First-principles data

Within r2SCAN meta-GGA, an O atom (bonded to 3 Ga; 2.19 Å from the defect) at an O vacancy holding two H (charge +2; as one H on metal and a hydroxyl; the missing O was bonded to 2 In and 2 Ga; nearest metals Ga at 1.8 Å, In at 2.0 Å, Ga at 2.4 Å, In at 2.6 Å and In at 3.7 Å) in InGaZnO4 (amorphous, quench rate = 270 K/ps) (remark: such values missed their lab check; a learned potential made the glass) is found to have a ¹⁷O NMR quadrupolar coupling parameter C_Q of 5.77 MHz and an EFG asymmetry parameter η of 0.34.